Computed values

* I4/mmm SrO2 (001)/P63mc ZnO (10-10) heterojunction: r2SCAN+rVV10 with HSE06 band edges VBM of SrO2 relative to ZnO 0.212 eV, CBM of SrO2 relative to ZnO 2.39 eV
* P63mc GaN (10-10)/Pmn21 Cu2CdSiS4 (110) heterojunction: r2SCAN+rVV10 with HSE06 band edges VBM of GaN relative to Cu2CdSiS4 -1.07 eV, CBM of GaN relative to Cu2CdSiS4 -0.231 eV
* P-3m1 HfS2 (0001)/F-43m SiC (111)B heterojunction: r2SCAN+rVV10 with HSE06 band edges VBM of HfS2 relative to SiC -0.641 eV, CBM of HfS2 relative to SiC -1.02 eV
* Fdd2 Ag2O3 (010)/F-43m InP (110) heterojunction: r2SCAN+rVV10 with HSE06 band edges VBM of Ag2O3 relative to InP -1.16 eV, CBM of Ag2O3 relative to InP -0.845 eV
* R-3m KDyS2 (0001)/Pn-3m SiC2N4 (100) heterojunction: r2SCAN+rVV10 with HSE06 band edges (remark: 4f levels left out) VBM of KDyS2 relative to SiC2N4 3.18 eV, CBM of KDyS2 relative to SiC2N4 0.780 eV
* Fm-3m KBr (100)/Pca21 HfO2 (100) heterojunction: r2SCAN+rVV10 with HSE06 band edges VBM of KBr relative to HfO2 1.03 eV, CBM of KBr relative to HfO2 0.503 eV
* C2/m Ga4GeO8 (20-1)/P63mc MgTe (11-20) heterojunction, fit 4: r2SCAN+rVV10 with HSE06 band edges VBM of Ga4GeO8 relative to MgTe -2.55 eV, CBM of Ga4GeO8 relative to MgTe -1.41 eV
* Pbca PdS2 (001)/Fd-3m Ge (110) heterojunction, fit 2: r2SCAN+rVV10 with HSE06 band edges VBM of PdS2 relative to Ge -0.370 eV, CBM of PdS2 relative to Ge -0.135 eV
* Fm-3m HoN (100)/P42/mnm SnO2 (100) heterojunction: r2SCAN+rVV10 with HSE06 band edges (remark: 4f levels left out) VBM of HoN relative to SnO2 3.35 eV, CBM of HoN relative to SnO2 1.33 eV
* Pnma SrTa2O6(100) on P-4m2 CdZnTe2(100) [zincblende (110)], fit 2: r2SCAN+rVV10 with HSE06 band edges VBM of SrTa2O6 relative to CdZnTe2 -3.51 eV, CBM of SrTa2O6 relative to CdZnTe2 -0.239 eV
* F-43m InP (110)/P4/nmm PrSF (001) heterojunction: r2SCAN+rVV10 with HSE06 band edges (remark: 4f levels left out) VBM of InP relative to PrSF 1.66 eV, CBM of InP relative to PrSF 0.969 eV
* P43212 ZnP2 (001)/F-43m ZnSe (100) heterojunction: r2SCAN+rVV10 with HSE06 band edges VBM of ZnP2 relative to ZnSe 0.124 eV, CBM of ZnP2 relative to ZnSe -0.0929 eV
* P2/c MgWO4(010) on Pm-3m Ca3SnO(100): r2SCAN+rVV10 with HSE06 band edges VBM of MgWO4 relative to Ca3SnO -5.09 eV, CBM of MgWO4 relative to Ca3SnO -0.517 eV
* Immm Sr2PdO3 (001)/Pm-3m SrTiO3 (110) heterojunction: r2SCAN+rVV10 with HSE06 band edges VBM of Sr2PdO3 relative to SrTiO3 1.86 eV, CBM of Sr2PdO3 relative to SrTiO3 0.559 eV
* F-43m CuBr (100)/Fd-3m ZnGa2O4 (100) heterojunction, fit 2: r2SCAN+rVV10 with HSE06 band edges VBM of CuBr relative to ZnGa2O4 3.62 eV, CBM of CuBr relative to ZnGa2O4 1.39 eV
* Fd-3m MgRh2O4(100) on C2/c Li3TaO4(001): r2SCAN+rVV10 with HSE06 band edges VBM of MgRh2O4 relative to Li3TaO4 0.898 eV, CBM of MgRh2O4 relative to Li3TaO4 -2.14 eV